Simulation summary

Within r2SCAN meta-GGA, ZrCo4Cu in F-43m is found to have a density of 8.49 g/cm³, an energy above competing phases of 55 meV/atom, a cohesive energy of 4.85 eV/atom and a states at Fermi level of 1.02 per eV per atom.
TlYZr2S6 in P6_3/mcm was studied in r2SCAN+rVV10, where its density equals 3.98 g/cm³, its energy above competing phases equals 43 meV/atom and its cohesive energy equals 5.45 eV/atom.
W2O5 in C2/c was studied in r2SCAN+U, where its density equals 9.04 g/cm³.
Sr2BiH in P4/nmm was studied in r2SCAN+rVV10, where its density equals 5.76 g/cm³ and its cohesive energy equals 3.20 eV/atom.
Within r2SCAN meta-GGA, Ba2LaRuO6 in C2/m is found to have a density of 6.47 g/cm³, an energy above competing phases of -35 meV/atom and a cohesive energy of 5.79 eV/atom.
Within DFT (PBE), La3Pt4In4 in Immm is found to have a density of 10.52 g/cm³, a cohesive energy of 4.91 eV/atom and a states at Fermi level of 0.52 per eV per atom.
SrNiTeO6 in P6322 was studied in r2SCAN+U, where its density equals 5.17 g/cm³ and its energy above competing phases equals 1 meV/atom.
Within r2SCAN meta-GGA, EuHf(BO3)2 in R-3 is found to have a density of 6.15 g/cm³, an energy above competing phases of -14 meV/atom and a cohesive energy of 6.96 eV/atom.
RbAl2PS6 in I4cm was studied in r2SCAN meta-GGA, where its density equals 2.05 g/cm³ and its cohesive energy equals 3.95 eV/atom.
Within r2SCAN meta-GGA, Na2ScF5 in Cmcm is found to have a density of 2.48 g/cm³, an energy above competing phases of 29 meV/atom and a cohesive energy of 4.94 eV/atom.
LaRh3 in Pm-3m was studied in DFT (PBE), where its density equals 10.50 g/cm³, its cohesive energy equals 5.67 eV/atom and its states at Fermi level equals 0.89 per eV per atom.
cubic perovskite CsCaCl3 in Pm-3m was studied in r2SCAN+rVV10, where its density equals 3.00 g/cm³, its energy above competing phases equals -19 meV/atom and its cohesive energy equals 4.08 eV/atom. When CsCaCl3 (Pm-3m) is measured, the density is 2.9 g/cm³.